Computed values

When an O_{i}-Al_{Ga} pair in indium gallium zinc oxide (InGaZnO4) (space group P2/m, no. 10) (Ga and Zn ordered in rows, charge +1, spin 1/2, about Cs symmetry, nucleus: Ga with 5 O at 1.89 to 2.06 Å, 4.28 Å from the atom with the most spin) is calculated with HSE06 hybrid DFT (remark: the isotropic part lacks core polarization), the isotropic ⁶⁹Ga hyperfine coupling a is -1.28 MHz and the axial ⁶⁹Ga hyperfine coupling b (A∥ = a + 2b) is 0.15 MHz. When the etch step (*O)(*Si)(*SiH)SiF + HF(g) + H2O(g) → (*O)(*SiH)SiF2 + *SiH + H2O(g) (HF breaking the Si-Si back bond, with H2O as the proton's relay; O inserted in one of its back bonds) on (2×1) Si(100) with one hydrogen atom chemisorbed on each atom of the surface dimers (A_cell = 1.18 nm²) is calculated with rev-vdW-DF2//r²SCAN+rVV10 (remark: r2SCAN+rVV10 missed its lab check on barriers; a higher saddle may lie on the way; the saddle covers only a later part of the step), the activation barrier (from the adsorbed state) is 0.93 eV and the transition-state energy (relative to the separated reactants) is 0.09 eV.